With optB88-vdW//rev-vdW-DF2, we obtain for loss of one Cl atom from adsorbed Al(CH₃)ClF to the surface, forming Al(CH₃)F* and Cl*, on Al-terminated RuAl(100) (remark: this method puts whole depositions too far uphill) a reaction energy for separately adsorbed reactants and products of 0.54 eV. With r2SCAN+rVV10//rev-vdW-DF2, we obtain for the reaction Si2H6* → SiH3SiH2* + H* on Si-terminated CoSi2(111) precovered with 6.3 CH2CHCH2 per nm² (surface cell area 1.12 nm²) (remark: not checked against measurements; the surface itself rearranges; the layer rearranges into a higher form than its reference, and a lower one may exist; the search may have missed a lower arrangement of the layer) a reaction energy for separately adsorbed reactants and products of 0.70 eV.